Simulation summary

At the r2SCAN+rVV10 level, one H2 molecule in Si36F8O68 model of FSG (SiOF) containing 7 atom % F (in the transition state at the diffusion bottleneck of one model cell, within a ring of 8 silicon and 8 oxygen atoms, centred 1.83 Å from the nearest atom of the undistorted glass, with a closest contact of 2.09 Å between H and F) (remark: the glass is a bond-switching model) shows a guest harm. vib. freq. (highest, glass fixed) of 4480 cm⁻¹, a 2nd highest harmonic normal-mode frequency of the gas species with the glass network fixed of 570 cm⁻¹, a 3rd highest guest harmonic frequency in the frozen-host approximation of 470 cm⁻¹, a 4th largest harmonic wavenumber of the guest species with the host immobilized of 330 cm⁻¹ and a 5th largest harmonic wavenumber of the guest species with the host immobilized of 240 cm⁻¹.
According to DFT (LDA), Mg and Zr co-doped wurtzite AlN (16.7% and 16.7% of cation sites, respectively) ((0001)-oriented film at -3% biaxial strain, single Al32Mg8Zr8N48 special quasirandom structure, monodomain) (remark: not checked against measurements) has a stiffness tensor element c11 of 320 GPa, a stiffness tensor element c12 of 162 GPa, a stiffness tensor element c13 of 129 GPa, a stiffness tensor element c33 of 298 GPa and a stiffness tensor element c44 of 72 GPa.
At the scalar-relativistic Hartree-Fock level, an isolated V⁰–Te⁰ atom pair (lowest state identified, spin-unrestricted SCF) (remark: unlike r2SCAN's) shows a difference between the numbers of majority- and minority-spin electrons at 1 Å of 3, a difference between the numbers of majority- and minority-spin electrons at 1.5 Å of 5 and a difference between the numbers of majority- and minority-spin electrons at 1.6 Å of 5.
At the ωB97M-V//ωB97X-D3(BJ) level, the gas-phase ion-pair formation e⁻ + SiH3CH2SiH2Me → SiH3CHSiH2CH3⁺ (rearranged) + H⁻ + e⁻ (parent molecule: 1,3-disilabutane) (remark: not checked against measurements) shows a 0 K thermochemical threshold energy of 9.33 eV.
According to ωB97M(2)//PBE0-D3(BJ), the gas-phase reaction BMe2(OEt) → BHMe2 + MeCHO (remark: not checked against measurements) has a one-step activation enthalpy at 298 K of 222.2 kJ/mol.
At the harmonic transition-state theory on r2SCAN+rVV10//rev-vdW-DF2 level, the bond scission of adsorbed CHNC that gives CNC* and H* on cobalt (0001) (remark: the same calculation in rev-vdW-DF2 missed its lab check on barriers) shows a base-10 logarithm of the forward reaction rate constant in s⁻¹ at 200 °C of 4.9, a base-10 logarithm of the forward reaction rate constant in s⁻¹ at 300 °C of 6.3, a base-10 logarithm of the forward reaction rate constant in s⁻¹ at 400 °C of 7.3 and a log10 of the reverse rate constant in s⁻¹ at 300 °C, per site at unit coverages of 7.3.
According to DD-r2SCAN, the Ir interstitial in alpha-Al2O3 (R-3c) (μ_tot(q = +2) = 1 μB, μ_tot(q = +1) = 0 μB) has an offset ΔQ of the potential energy curve minima for charge states +2 and +1 of 4.67 amu^½ Å and a max. atomic displacement, +2/+1 of 0.29 Å.
According to r2SCAN+rVV10, a C atom (bonded to H, 2 C and Ru; one of 9 alike) of intact adsorbed RuCp2 on OH-terminated m-HfO2(-111) (terminal OH: 2.3 nm⁻², bridging OH: 2.3 nm⁻²) (adsorbed at a surface density of 0.76 × 10¹⁴ per cm²) has an interatomic distance between bonded C and H atoms of 1.08 Å, a shortest C–C bond length of 1.43 Å, a max. C-C bond distance of 1.44 Å, an interatomic distance between bonded C and Ru atoms of 2.17 Å and a height z (z = 0 at the top heavy atom of the adsorbate-free surface) of 1.5 Å.
At the HSE06 on r2SCAN+rVV10 geometries level, HfO2 in the polar orthorhombic Pca2_1 structure with Y replacing 6.25% and Sc replacing 6.25% of the cations, charge-balanced by vacancies on 3.12% of the O sites (zero stress, single Hf28Y2Sc2O62 SQS, homogeneous polarization switching via Pbcm, O ions crossing the cation planes) shows a theoretical band gap (at the transition state) of 4.88 eV.
According to r2SCAN-D4/SMD//B3LYP-D4, aqueous Y-O scission with HCl as the etching species (Y(OH)2(H2O)-OY(OH)2(H2O) cluster for Y2O3) (3 additional explicit water molecules, 1 M preassociated etchant, incoming ligand binds to the metal first) (remark: this method missed its lab check; the metal has fewer neighbors than in many solids, so may react far more easily than its film; the metal may hold too few waters; ωB97M-V's barriers on metals are below measured ones; forms with a further bridge, which can be much lower, were left out) has a maximum Gibbs energy rise from the reactants or any minimum to a later transition state at 25 °C of 48.2 kJ/mol and a log10 of the reaction rate per bond in 1/s from the Eyring equation at 25 °C with the preassociated etchant complex at 1 M of 4.3.
At the HSE06 on r2SCAN geometries level, a Zn atom (neighbours O at 1.89, 1.91, 1.93 and 2.08 Å; nearest metal Ga at 2.78 Å; 4.06 Å from the defect) at an O vacancy (charge +1; the missing O was bonded to 2 In and 1 Ga; nearest metals Ga at 1.8 Å, In at 2.0 Å, In at 2.5 Å, Ga at 3.5 Å and In at 3.5 Å) in amorphous InGaZnO4 quenched at 270 K/ps (remark: not checked against measurements; a learned potential made the glass; the isotropic part lacks core polarization; this form is never the stable one in HSE06) shows an isotropic ⁶⁷Zn hyperfine coupling constant of 9.5 MHz, a principal value of A(⁶⁷Zn) with the smallest magnitude of 8.8 MHz, a principal ⁶⁷Zn hyperfine coupling constant of intermediate magnitude of 8.9 MHz and a principal ⁶⁷Zn HFCC (largest in magnitude) of 10.8 MHz.
According to a collision-limit estimate on r2SCAN-D4//PBE0-D3(BJ), the gas-phase reaction Hf(NMe2)4 → Hf(NMe2)3 + NMe2 (remark: not checked against measurements) has a maximum possible log10 k∞ at 200 °C, k∞ in s⁻¹ of -20.6, a maximum possible log10 k∞ at 300 °C, k∞ in s⁻¹ of -13.6 and a maximum possible log10 k∞ at 400 °C, k∞ in s⁻¹ of -8.7.
According to DFT-r2SCAN, a Si dangling bond bonded to two C atoms and one N atom near the interface between nitrided SiO$_2$ and 4H-SiC(11-20) (0.6 Å into the 4H-SiC from interface 2, total charge 0, reaction: Si• + HF → Si-F + H) (remark: one path at one site in one model; not checked against measurements) has a forward activation energy of 0.73 eV, an activation energy for the reverse reaction, E_a,r of 1.64 eV and a reaction energy ΔE_r (E_FS − E_IS) of -0.91 eV.
At the rev-vdW-DF2//r2SCAN+rVV10 level, the etch step H(g) → H (on the site's neighbour Si), with none of the surface's bonds parted (the first reaction of H• near the Si-Si back bond of (*O)(*Si)(*SiH)SiH; O inserted in one of its back bonds) on H-terminated Si(100)-(2×1) (one H per dimer atom) (cell area 1.18 nm²) (remark: not checked against measurements) shows an E_rxn (product minus isolated reactants) of -1.06 eV.
According to r2SCAN-D4//ωB97X-D3(BJ), Pd(CO)2⁻ formation through loss of neutral CO in DEA to gaseous Pd(CO)3 (remark: not checked against measurements) has a 0 K thermochemical threshold energy of 0.13 eV.
According to DFT-r2SCAN, wurtzite-type AlN with scandium on 50% of the cation sites, segregated to every second (0001) plane (σ = 0, Al24Sc24N48 supercell, monodomain) (remark: functionals disagree widely) has a piezoelectric constant e33 of 1.83 C/m².
According to r2SCAN+rVV10, monoclinic HfO2 (P21/c) alloyed with Si at 3.12% of the metal sites (unstressed, disorder represented by a single Hf31SiO64 quasirandom cell) has a monoclinic angle β of 99.2 ° and an average volume per cation of 34.17 Å^3.
At the ωB97X-D3(BJ) level, gaseous NiBr⁺ (triplet, cation of: nickel monobromide) (remark: a ground state's spin is unsure) shows a Ni–Br separation of 2.173 Å.
At the PBEsol + Landauer transport level, the Σ5 (310)[001] symmetric tilt grain boundary in θ-CuAl2 (remark: the same calculation in r2SCAN missed its lab check on pure metals' clean boundaries; may include another fault beside the boundary) shows a Sharvin-corrected specific resistance of 0.449 fΩ m², a mean electron reflection probability of 30.0 % and a ballistic Landauer conductance per unit area of 0.6697 ×10¹⁵ S/m².
According to HSE06 ΔSCF on r2SCAN geometries, interstitial H next to interstitial H in cubic Y2O3 (Ia-3) (charge 0, atom: O with 1 H at 0.99 Å, 4 Y at 2.36 to 2.64 Å and 1 O at 2.79 Å, 1.0 Å from the defect) (remark: such values missed their lab check) has a ΔBE(O 1s) vs. defect-free bulk of 2.52 eV.
According to B3LYP-D4/C-PCM, aqueous Ge-Si scission with HF as the etching species (Ge(GeH3)2(OH)-SiH3 cluster for SiGe) (3 extra explicit H2O, [etchant] = 1 M, direct route, no adduct) (remark: this method missed its lab check; ωB97M-V's barriers for Ge and SiGe are far above those from measured etch rates) has a free-energy increase ΔG at 25 °C between the two states identified by ωB97M-V as setting the barrier of 156.9 kJ/mol.
At the ωB97M-V//ωB97X-D3(BJ) level, the gas-phase dissociative ionization e⁻ + MoO2(acac)2 → MoO2(acac)⁺ + acac + 2 e⁻ (acac: acetylacetonato) (remark: not checked against measurements) shows a 0 K thermochemical threshold energy of 10.31 eV.
According to r2SCAN+rVV10, HfCl4 adsorbed on a full inhibitor layer of butylamine (bound by BuNH2 → C4H10N* + ½ H2; 2.5 per nm²), less one molecule per cell, on bare (0001) face of ruthenium (surface cell area 1.57 nm²) (remark: not checked against measurements) has an energy of molecular adsorption, with negative values meaning bound of -3.04 eV.
According to r2SCAN+rVV10, the reaction Ga(CH3)3(g) → Ga(CH3)2* + CH3* (dissociative adsorption; Ga(CH3)2 goes to the N atom and CH3 to the Ga atom) at two bonded surface atoms (bare Ga and bare N) on clean GaN(10-10) surface with one substitutional indium atom at the nearest like top-layer site not directly bonded to the reacting site (1.32 nm² supercell) (remark: not checked against measurements) has an adsorption energy before reaction (negative if bound) of -1.74 eV and an energy change on going from the separated reactants to the product of -2.53 eV.